{"compound": "KAcFeH6", "space_group": "P3m1", "method": "r²SCAN", "remark": "doubtful", "orientationally averaged effective hole mass (harmonic average) [m_0]": 9.134}
{"compound": "CdN6", "space_group": "P2_1/c", "method": "rev-vdW-DF2", "Cd-site bond length averaged over the 4 nearest neighbours [angstrom]": 2.336}
{"compound": "SnGeO4", "space_group": "Cmmm", "system": "+2.4% biaxial strain in the (100) plane, other dimensions held", "method": "r²SCAN", "conduction-band effective mass [m_0]": 0.19}
{"compound": "TiV2Fe", "space_group": "Immm", "method": "MACE-MPA-0 (machine-learned potential)", "B_0 [GPa]": 170}
{"compound": "graţianite (MnBi2S4)", "system": "ferromagnetic", "method": "GGA-PBEsol", "atomic volume [Å³ per atom]": 22.5}
{"compound": "W3Si4", "space_group": "I4/mmm", "method": "GGA-PBEsol", "atomic volume [Å³ per atom]": 13.7}
{"compound": "Ga3AsTe3", "space_group": "R3m", "method": "LDA", "atomic volume [Å³ per atom]": 26.0}
{"compound": "C2H8N2", "space_group": "P21/c", "system": "at 3 GPa", "method": "r2SCAN+D4", "conduction-band effective mass [m_0]": 0.58}
{"compound": "Fe2Mn5Ni3", "space_group": "C2/m", "system": "keeping the Fe2Pt5Ni3 lattice", "method": "GGA-PBEsol", "remark": "doubtful", "mean density of states in a window of roughly ±0.2 eV centred on E_F [states/eV per atom]": 1.437, "electron spin polarization in an energy window around E_F [%]": 0.31}
{"compound": "Cd3HgS4", "space_group": "R3m", "system": "+3% biaxial strain in the (11-20) plane, other dimensions held", "method": "r²SCAN", "median energy of optical transitions [eV]": 4.974, "average in-plane stress (tensile positive) [GPa]": 3.588}
{"compound": "Fr2KInCl6", "space_group": "Fm-3m", "method": "GGA-PBEsol", "median energy of optical transitions [eV]": 9.325, "ν_VRH": 0.314, "polycrystalline P-wave velocity [km/s]": 2.682, "polycrystalline transverse sound velocity [km/s]": 1.398, "elastic Debye temperature θ_D [K]": 145.7}
{"compound": "Mn2S3", "space_group": "R-3c", "system": "at 1.5 GPa", "method": "r²SCAN", "mean density of states in a window of roughly ±0.2 eV centred on E_F [states/eV per atom]": 0.449, "maximum local spin moment [μB]": 2.843}
{"compound": "BeSe", "space_group": "P6_3/mmc", "system": "at 4 GPa", "method": "GLLB-SC", "theoretical minimum direct band gap [eV]": 3.313, "experiment": "BeSe (zincblende, F-43m) at ambient pressure: smallest direct gap 5.5 eV (direct gap at zone centre)"}
{"compound": "Fe5Co4Ni", "space_group": "P4/m", "method": "MACE-MPA-0 (machine-learned potential)", "atomic volume [Å³ per atom]": 11.7}
{"compound": "Cs2InCrI6", "space_group": "Fm-3m", "method": "r2SCAN+rVV10", "remark": "not the ground state", "total magnetic moment per atom [μ_B/atom]": 0.30}
{"compound": "CdZn2Bi2", "space_group": "P-3m1", "method": "HSE06", "theoretical energy band gap [eV]": 0.00}